Simulation summary

trigonal In3Ga5N4As4 (space group No. 156) (+1.5% uniaxial deformation along [1-100], cell otherwise fixed) was studied in PET-MAD-S 1.6 (machine-learned potential), where its strain energy E_s equals 1.490 meV atom⁻¹ and its uniaxial tensile stress (negative in compression) equals 1.708 GPa.
A 2D sheet of GeBi2S2Te2 (in-plane uniaxial ε = +3.2%, ⊥ shortest lattice translation) was studied in PET-OMat-S (machine-learned potential), where its strain energy E_s equals 2.919 meV atom⁻¹ and its σ_2D (uniaxial, tensile positive) equals 1.337 N/m.
Mo4SSeTe6 (space group Pm) (-1% uniaxial strain along [010]) was studied in MACE-MPA-0+D3(BJ) (machine-learned potential), where its strain energy E_s equals 0.709 meV atom⁻¹ and its uniaxial tensile stress (negative in compression) equals -0.995 GPa.
rhombohedral GaScO3 (space group No. 148) ([11-20] axis strained uniaxially by +0.75%) was studied in PBEsol, where its strain energy E_s equals 0.362 meV atom⁻¹ and its uniaxial tensile stress (negative in compression) equals 1.610 GPa.
A sheet of InS (+1.5% uniaxial strain in its plane, at right angles to a shortest lattice vector, other dimensions held) was studied in PET-OMAD-S (machine-learned potential), where its strain energy E_s equals 1.246 meV atom⁻¹ and its σ_2D (uniaxial, tensile positive) equals 0.821 N/m.
Within GFN1-xTB (tight binding), rhombohedral In4AlP5 (space group No. 160) ([0001] axis strained uniaxially by +2%) is found to have a strain energy E_s of 2.941 meV atom⁻¹ and a uniaxial tensile stress (negative in compression) of 1.863 GPa.
monoclinic Pb2SSe (space group No. 12) (biaxially strained by +1% in the (001) plane) was studied in r2SCAN, where its strain energy E_s equals 1.720 meV atom⁻¹ and its mean in-plane stress σ_∥ (positive = tensile) equals 1.005 GPa.
MgSiO3 (space group R3c) (+2.4% biaxial strain in the (0001) plane, other dimensions held) was studied in MACE-MPA-0 (machine-learned potential), where its strain energy E_s equals 17.55 meV atom⁻¹ and its mean in-plane stress σ_∥ (positive = tensile) equals 12.82 GPa.